TiPt2Se6 (R-3) by HSE06+D3 -> mean atomic volume 22.2 Å³ per atom
Sr2Pt6BC (P4mm), 2/2 SL by DFT (r2SCAN) -> mean atomic volume 16.4 Å³ per atom
CdTiAl2 (P4/mmm) by hybrid DFT (HSE06) -> mean atomic volume 16.8 Å³ per atom
HfNbSeSTe2 (P3m1), 2 + 2 superlattice by r²SCAN+rVV10 -> mean atomic volume 25.5 Å³ per atom